{"compound": "wurtzite AlN with Zn on 8.33% of the cation sites and Si on 8.33% of the cation sites", "system": "(0001) film at -1% biaxial strain, one quasi-random Al40Zn4Si4N48 cell", "method": "r2SCAN+rVV10", "remark": "not checked against measurements", "κ⊥ (static, perpendicular to c, fixed strain)": 7.96, "static k value along c at fixed strain": 9.36}
{"compound": "monoclinic zirconium dioxide", "space_group": "P21/c", "system": "substitutional Ru on the Zr site, charge-state-specific ground-state geometry", "method": "DFT-r2SCAN", "remark": "the supercell may bias an open shell's anisotropy; not checked against measurements", "strain derivative of the defect formation energy, dE_f/dε, for biaxial tension in the (001) plane, q = +1, EF at the VBM [meV/%]": 151, "strain derivative of the defect formation energy under uniaxial tension along [100], charge state +1, Fermi level at the VBM [meV/%]": 44}
{"compound": "Al3 Ni2", "space_group": "P-3m1", "system": "neutral vacancy on the Al sublattice, lowest-energy V_Al site, Δμ_Al = 0 relative to the elemental phase", "method": "DFT-r2SCAN", "remark": "not checked against measurements", "ΔEf [eV]": 3.21}
{"compound": "solid GeCl4", "system": "molecular crystal, space group P21/c, 4 formula units per primitive cell", "method": "rev-vdW-DF2", "remark": "this method missed its lab check on differences between like compounds", "change in zero-point vibrational energy (ZPVE) upon sublimation [kJ mol⁻¹]": -1.7}
{"compound": "zinc-blende indium(III) phosphide", "space_group": "F-43m", "system": "substitutional Cl on the P site, q = +2, n_def = 1 × 10²⁰ cm⁻³, no scattering by free carriers", "method": "PBEsol (partly with r2SCAN force constants) + T-matrix and Boltzmann transport", "remark": "the same calculation in r2SCAN missed its lab check on dopants that give free carriers", "κ_lat at 300 K with the defects modeled as pure mass disorder [W m⁻¹ K⁻¹]": 50.9}
{"compound": "second transition state in the aqueous cleavage of the Si-H bond of SiH(SiH3)2-H (a cluster model of silicon) by NH3", "system": "3 further explicit waters, etchant at 1 mol/L, direct path with no adduct; at this point: H transfer", "method": "ωB97M-V/SMD//B3LYP-D4", "IAO-derived charge of the silicon center [e]": 0.53, "leaving H atom charge (IAO) [e]": -0.47}
{"compound": "Al(CH3CH(CH2)CH3)2I adsorbed on Al-terminated Al3Ti(110)", "method": "rev-vdW-DF2", "remark": "this method missed its lab check on binding energies; some starts fell apart, so it may be short-lived", "ΔG of adsorption at 200 °C and a pressure of 10 Pa, harmonic adsorbate model [eV]": 0.01, "ΔG of adsorption at 300 °C and a pressure of 10 Pa, harmonic adsorbate model [eV]": 0.31, "ΔG of adsorption at 400 °C and a pressure of 10 Pa, harmonic adsorbate model [eV]": 0.61}
{"compound": "isolated neutral H–Ga diatomic system", "system": "for the lowest-energy unrestricted determinant found", "method": "scalar-relativistic r2SCAN", "excess of α over β electrons at an interatomic distance of 0.25 Å": 2, "excess of α over β electrons at an interatomic distance of 0.3 Å": 2, "excess of α over β electrons at an interatomic distance of 0.35 Å": 2, "excess of α over β electrons at an interatomic distance of 0.4 Å": 2, "excess of α over β electrons at an interatomic distance of 0.45 Å": 2, "excess of α over β electrons at an interatomic distance of 0.5 Å": 2}
{"compound": "the gas-phase ion-pair formation e⁻ + HNO → NH⁺ + O⁻ + e⁻", "method": "B2GP-PLYP-D3(BJ)//ωB97X-D3(BJ)", "remark": "not checked against measurements; a ground state's spin is unsure", "reaction threshold energy from thermochemistry at 0 K [eV]": 17.00}
{"compound": "NiAl(110) with 1.1 Br per nm² on its terrace", "system": "etch step *Al + *Br → AlBr(g) (the Al is an adatom, and takes Br from the terrace), surface area of 0.92 nm² per cell", "method": "r2SCAN+rVV10", "q_Bader(Br, reacting atom) at the TS [e]": -0.68}
{"compound": "amorphous InGaZnO4", "system": "reaction Ga-O + H2 → Ga-H + H-O of one molecule with one Ga-O bond, at one 1.86 Å bond picked as typical, with the attacked Ga bonded to 4 O, and the leaving O to 2 Ga, 1 Zn and 1 In at angles of 83°, 98° and 116° to the bond", "method": "r2SCAN+rVV10", "remark": "not checked against measurements; a learned potential made the glass; the search is unsure in glasses with a metal", "reactant complex energy with respect to the isolated molecule and the empty glass [eV]": 0.91}
{"compound": "gas-phase electron-impact dissociative ionization FeH2(CO)4 + e⁻ → H⁺ + FeH(CO)4 + 2e⁻", "method": "B2GP-PLYP-D3(BJ)//ωB97X-D3(BJ)", "remark": "not checked against measurements", "reaction threshold energy from thermochemistry at 0 K [eV]": 16.25}
{"compound": "gas-phase dissociative electron attachment e⁻ + SnMe(NMe2) → SnMe⁻ + NMe2", "method": "r2SCAN-D4//ωB97X-D3(BJ)", "remark": "not checked against measurements", "reaction threshold energy from thermochemistry at 0 K [eV]": 1.53}
{"compound": "wz-AlN with Sc on 50% of all cation sites, ordered into alternate cation layers along c", "system": "relaxed lattice, Al24Sc24N48 simulation cell", "method": "DFT-PBEsol", "unit-cell parameter a [Å]": 3.328, "c-axis lattice constant [Å]": 5.097}
{"compound": "Br⁻ production by DEA to gas-phase CH2ClBr with CH2Cl as the neutral fragment", "method": "PBE0-D3(BJ)//ωB97X-D3(BJ)", "remark": "not checked against measurements", "reaction threshold energy from thermochemistry at 0 K [eV]": -0.59}
{"compound": "gaseous AlMe2Br", "system": "name: bromodimethylaluminium", "method": "r2SCAN-D4//ωB97X-D3(BJ)", "remark": "this method's mean absolute error is over its lab check's limit", "vertical IE [eV]": 9.45}